Computed values

Formula	Space group	Method	Remark	Calculated band gap [eV]
LiSr2NSe	P4/mmm	LMBJ	-	1.26
Al3N2P	Imm2, #44	r²SCAN+rVV10	doubtful: the gap is so narrow that the bands may be crossed or inverted	0.02